[r2SCAN] cubic Ba1 Mg1 Zn12 (space group Fm-3c, cubic), spin-orbit: if heavy: resistivity at 300 K of a square wire 8 nm wide in r2SCAN, with any correction for spin-orbit coupling = 68.8 μΩ cm
[r²SCAN+rVV10] trigonal Al8 C5 S2 (space group P-3m1, trigonal), temperature: 300: lattice thermal conductivity along c at 300 K by the Boltzmann equation in r2SCAN = 2.65 W/(m K)
[r2SCAN] cubic In1 Li2 Pt1 (space group F-43m, cubic): computed band gap = 0.00 eV
[r2SCAN] FeB4 (space group P42/nmc): computed band gap = 1.93 eV; vs lab value: FeB4 (phase not stated): band gap = 0 eV (a metal, no gap)
[r²SCANh] rhombohedral Al1 La1 O6 Sn1 Ti1 (space group R3, rhombohedral): net moment = 0.00 μB/atom
[r2SCAN] orthorhombic Al1 As3 Au1 Li3 Zn1 (space group C222_1, orthorhombic), (310) facet: ionization energy = 4.22 eV
[r2SCAN] orthorhombic Mg1 Pd1 Sn1 (space group Pnma, orthorhombic): density = 7.06 g/cm³, energy above competing phases = 35 meV/atom, cohesive energy = 3.53 eV/atom, states at Fermi level = 0.22 per eV per atom
[vdW-DF3-opt2] Ga3SiAsTeSe2 (space group P3m1): volume = 25.6 Å³/atom
[r²SCAN+U] monoclinic Na2 Ni1 O4 Pb1 (space group P2/c, monoclinic), temperature: 300 (remark: without scattering by spins): lattice thermal conductivity in its best direction at 300 K by the Boltzmann equation in r2SCAN+U = 5.63 W/(m K), mean lattice thermal conductivity with one isotope of each element at 300 K by the Boltzmann equation in r2SCAN+U = 4.53 W/(m K), lattice thermal conductivity along a at 300 K by the Boltzmann equation in r2SCAN+U = 3.69 W/(m K), lattice thermal conductivity along b at 300 K by the Boltzmann equation in r2SCAN+U = 4.49 W/(m K), lattice thermal conductivity along c at 300 K by the Boltzmann equation in r2SCAN+U = 5.63 W/(m K)
[r2SCAN] orthorhombic C1 N1 Y3 (space group Imm2, orthorhombic): volume = 19.2 Å³/atom
[HSE06] AuScTe2 (space group P-3m1): computed band gap = 0.32 eV
[r²SCAN+rVV10] hexagonal beryllium telluride (space group P6_3mc, hexagonal): density = 5.07 g/cm³, energy above competing phases = -460 meV/atom, cohesive energy = 3.65 eV/atom; vs lab value: BeTe (F-43m): density = 5.09 g/cm³, cohesive energy = 661 kJ/mol (heats of formation)